ZrTiCo$_{2}$ [Fm$\bar{3}$m], biaxially strained by -2.4% in the (111) plane | DFT-LDA | near-Fermi-level density of states (DOS, window half-width ≈ 0.2 eV): 1.290 states/eV per atom | mean Fermi speed: 3.118 10⁵ m/s | maximum local spin moment: 0.000 μB